With r²SCAN+rVV10, we obtain for the band of the bend of GeH bonded to two Si (the lower in wavenumber of 2 such; one mode per cell) at the reacting site after the step H* + H* → H2(g) (with both atoms from the first of two neighbouring top atoms that aren't dimerised (SiH-H and GeH-H); each site atom also has an outer H) on hydrogen-terminated Si(001) 2×1 surface (2.4 nm² cell) (remark: not checked against measurements; this method's intensities are noisy on Si and Ge, and weak ones by twofold or more; the product may have lower forms) an IR intensity per cell from the dynamic dipole normal to the surface of 0.0 km/mol.